| crystal | symmetry | case | method | remark | result |
|---|---|---|---|---|---|
| inward diffusion of N at the Nb(110) surface | - | 1.6 N atoms/nm², from its most stable site up to 2.15 Å deep to that 2.15 to 4.3 Å deep | BEEF-vdW + harmonic transition-state theory on rescaled rev-vdW-DF2 geometries and vibrations | the same calculation in rev-vdW-DF2 missed its lab check | log10 k (k in s⁻¹) at 200 °C -2.2; log10 k (k in s⁻¹) at 300 °C 0.4; log10 k (k in s⁻¹) at 400 °C 2.3 |
| third intermediate in the aqueous cleavage of the Si-O bond of Si(OSi(OH)3)F2-OSi(OH)3 (a cluster model of SiO2) by acid hydrolysis with H3O⁺ | - | 3 further explicit waters, etchant at 1 mol/L, associative path; at this point: adduct | ωB97M-V/SMD//B3LYP-D4 | - | Wiberg bond order (WBO) of the silicon–oxygen bond to the leaving group 0.33; central Si atomic charge (IAO) 2.01 e; IAO charge on the leaving O -0.85 e |
| Al(C2H5)2(MeCp) adsorbed on Al-terminated D023-ZrAl3(110) | - | - | optB88-vdW//rev-vdW-DF2 | the same calculation in rev-vdW-DF2 missed its lab check; some starts fell apart, so it may be short-lived | adsorption energy E_ads (negative = bound) -1.29 eV; ΔEf (vs. Al(s), CH4(g), H2(g)) 7.67 eV |
| cubic metallic rhodium | Fm-3m | W impurity on the (111) surface, W dopant occupying a step-edge Rh lattice site, one dopant per 8.0 Å step length, non-reconstructed (332) vicinal slab, 12.3 Å terraces, close-packed B-step with a triangular microfacet | LDA on rescaled PBEsol geometries | - | magnetic moment on the W atom 0.0 μ_B |
| hexagonal molybdenum monocarbide | P-6m2 | Zr diffusing by the vacancy mechanism, at a Mo lattice site with a paired Mo vacancy, rich limits bounded by the pure elements or by spontaneously forming vacancies, no competing compounds included | optB86b-vdW on r2SCAN geometries | the same calculation in r2SCAN missed its lab check; diffusion in real samples may be far faster | Ea for diffusion, equilibrium cv, Mo-rich 8.69 eV; Ea for diffusion, equilibrium cv, C-rich 8.24 eV |
| a-HfO2 with F coverage of 6.7 nm⁻² | - | surface O atom (bonded to 3 Hf, and to Ga of the adsorbate; 3.2 Å below the adsorbate-free surface's top heavy atom) beside intact adsorbed GaMe3, θ = 0.84 nm⁻² | PBEsol ΔSCF on r2SCAN+rVV10 geometries | its lab check passed, but had no case like this; one small patch, and a learned potential made the glass; the surface is metastable, as it has a lower form | BE(O 1s) relative to E_vac of the surface prior to adsorption (single-line experimental calibration) 536.38 eV; binding energy offset of the oxygen 1s photoemission peak from the substrate's own peak 0.60 eV |
| gaseous OsOF5 | - | from the crystal with space group Pna21, 4 formula units per primitive cell | r2SCAN on an unrelaxed geometry taken from a crystal | - | S = 3/2 state energy relative to S = 1/2 268 kJ mol⁻¹ |
| Si-Si bond-cleavage reaction of SiH(NH2)2-SiH3 with HF in aqueous medium (Si-rich silicon nitride cluster model) | - | extra explicit waters: 3, etchant: 1 M, mechanism: associative | LC-ωPBE-D3(BJ)/SMD//B3LYP-D4 | this method missed its lab check | Gibbs energy of the fourth transition state relative to the separated reactants (Si-Si breaks, 25 °C) -4.3 kJ/mol; G(INT4) − G(separated reactants), bond broken, new group on the center, 25 °C -31.6 kJ mol⁻¹; Gibbs free energy of TS5 (H transfer) relative to the separated reactants at 25 °C -31.0 kJ mol⁻¹; ΔGPC relative to isolated reactants (T = 25 °C) -170.7 kJ mol⁻¹ |
| HfSiO4 | I41/amd | F on O's site next to Si on Hf's site, charge +2, spin 1/2, about C1 symmetry, nucleus: O with 1 Si at 1.57 Å and 1 Hf at 2.06 Å, 2.55 Å from the atom with the most spin | HSE06 | - | a_iso(¹⁷O) -14.6 MHz; anisotropic part b of the ¹⁷O hyperfine interaction (A∥ = a_iso + 2b) -15.8 MHz; e²qQ/h for ¹⁷O -3.12 MHz; asymmetry parameter η 0.88; Voronoi atomic spin population ρ 0.091 electrons; Ns↑ − Ns↓ in the atom's PAW sphere 0.003 electrons |
| amorphous In-Zn-O with In:Zn = 1:5 | - | Zn atom (bonded to 4 O; 3.25 Å from the defect) at interstitial H (charge -1; as H on metal; nearest metals Zn at 1.6 Å, Zn at 1.8 Å, Zn at 2.2 Å, Zn at 3.3 Å and Zn at 3.3 Å) | r2SCAN | such values missed their lab check; a learned potential made the glass; usually not the lowest form at this charge; includes a lasting rearrangement of the glass | electric quadrupole interaction constant C_Q(⁶⁷Zn) -15.2 MHz; electric field gradient asymmetry parameter 0.66 |
| bare Ta(110) | - | ordered monolayer of the carboxylic acid C5H10O2 (R-COOH → RCOO* + ½ H2, R = butyl) | BEEF-vdW on rev-vdW-DF2 geometries | this kind of calculation missed its lab check; at one density or more, a carboxylate has bent over, and binds through its carbon too | packing density with the lowest energy per molecule among 3.72, 4.35 and 5.21 3.72 molecules/nm² |
| wurtzite zinc monoxide | - | substitutional Cu on the Zn site complexed with substitutional S on the O site, charge +1, spin 1, about Cs symmetry, nucleus: Zn with 4 O at 1.94 to 2.03 Å, 3.03 Å from the atom with the most spin | HSE06 | the isotropic part lacks core polarization | smallest-magnitude principal value of the ⁶⁷Zn hyperfine tensor -2.61 MHz; intermediate-magnitude principal value of the ⁶⁷Zn hyperfine tensor -3.79 MHz; largest-magnitude principal value of the ⁶⁷Zn hyperfine tensor -3.94 MHz |
| cubic cobalt disilicide | Fm-3m | fluorite phase, (110)[1-10] shear deformation with the remaining strain components free to relax | PBEsol | not checked against measurements; in r2SCAN an instability sets in before the peak | critical engineering shear strain at the stress peak 49 % |
| one Se atom on free-standing graphene with a divacancy whose 4 rim atoms each carry one H | - | at the transition state for permeation | r2SCAN+rVV10 | - | distance to the membrane center plane 0.07 angstrom; Bader net charge Q_Se 0.31 e; magnetic moment in the PAW sphere of Se 0.00 μ_B; shortest distance between the guest Se and the C atoms of the sheet 1.99 angstrom; maximum displacement of the membrane atoms 1.22 angstrom; sheet deformation energy 4.88 eV |
| Ge-H bond oxidation by aqueous HO2⁻ (SiGe cluster model GeH(SiH3)2-H) | - | one-step oxidation pathway at c_etchant = 1 M, model with 3 additional explicit H₂O | ωB97M-V/C-PCM//B3LYP-D4 | this method missed its lab check; probably too high, as this functional overestimates saddles with a long O-O bond; ωB97M-V's barriers for Ge and SiGe are far above those from measured etch rates | ΔG‡ at 25 °C (maximum rise in G from the reactants or any prior minimum) 141.9 kJ mol⁻¹; log10 of the per-bond transition state theory rate in s⁻¹ at 25 °C in 1 M etchant -12.1 |
| pristine (110) facet of Mo | - | ordered monolayer of the sulfonic acid C6H6O3S (R-SO3H → RSO3* + ½ H2, R = phenyl), molecules packed at 4.09 per nm², 2 to a cell | r2SCAN+rVV10 on rev-vdW-DF2 geometries | this kind of calculation missed its lab check; such changes were mostly too negative | coating-induced work function change -2.95 eV |